First-principles data

## a-InGaZnO4 (cooling rate 270 K/ps), In atom (neighbours O at 2.01, 2.13, 2.15 and 2.20 Å; H at 1.88 Å; nearest metal Ga at 3.07 Å; 1.88 Å from the defect) at an O vacancy holding one H (charge -1; as H on metal; the missing O was bonded to 2 In and 1 Zn; nearest metals In at 1.9 Å, In at 2.0 Å, In at 2.6 Å, Ga at 3.2 Å and Ga at 3.3 Å)
r²SCAN results
remark: such values missed their lab check, which had only other elements; a learned potential made the glass; metals trap two of the electrons, and in HSE06 such forms are almost never as stable as charge +1; includes a lasting rearrangement of the glass
¹¹⁵In quadrupolar coupling constant C_Q: -221 MHz
quadrupole asymmetry parameter η: 0.62